DFT results

1. NbNi3 in P63/mmc: DFT (PBEsol) formation energy -0.32 eV per atom; vs lab value: NbNi3 (δ): formation enthalpy = -130 kJ/mol, or -0.33 eV/atom